[DD-RSH-CAM] sphalerite ZnTe, Ta_i: distance from the Ta atom to its nearest neighbour, Zn (charge +2) = 2.85 Å, distance from the Ta atom to its nearest neighbour, Zn (charge +1) = 2.67 Å, distance from the Ta atom to its nearest neighbour, Zn (charge 0) = 2.65 Å, distance from the Ta atom to its nearest neighbour, Zn (charge -1) = 2.67 Å